{"formula": "clean (-111)-oriented monoclinic HfO2 surface", "case": "surface Hf atom (bonded to 6 O, and to N of the adsorbate; 1.3 Å below the adsorbate-free surface's top heavy atom; one of 2 alike) beside the adsorbed product of the step SiMe3(NMe2) → SiMe3* + NMe2*, areal coverage of 0.76 per square nanometer", "xc": "r2SCAN+rVV10", "remark": "the product may have lower forms", "shortest Hf-O bond distance [Å]": 2.07, "distance from Hf to its farthest bonded O neighbor [Å]": 2.25, "length of the Hf-N bond to the adsorbed species [Å]": 2.25}